First-principles data

argutite (germanium(IV) oxide), nickel at the germanium position, charge -1, spin 1/2, about D2h symmetry, nucleus: Ni with 6 O at 1.88 to 2.00 Å, part of the defect and with the most spin by DFT-HSE06 (remark: transition-metal guests' couplings missed their lab check; much of the isotropic part may be the PAW potential's error; the orbital term is left out, and may be large) => principal ⁶¹Ni hyperfine value (smallest in size) -97.4 MHz, principal ⁶¹Ni hyperfine value (middle in size) 122 MHz, principal ⁶¹Ni hyperfine value (largest in size) 144 MHz, core-polarization part of the isotropic ⁶¹Ni hyperfine coupling 89.5 MHz